Simulation summary

| Crystal | Symmetry | Case | Theory | Magnetic moment [μ_B/atom] |
|---|---|---|---|---|
| CrNb2CN2 | Imm2 | (010) surface, 6.5 Å film | LDA | 0.4 |
| Cr<sub>3</sub>CoS<sub>4</sub>Br<sub>4</sub> | - | 2D slab | GGA-PBEsol | 0.8 |
| corundum V2O3 | R-3c | (0001) surface, 4.7 Å film | GGA-PBEsol | 0.8 |
| CoNiBr4 | C2/m | - | LDA | 0.7 |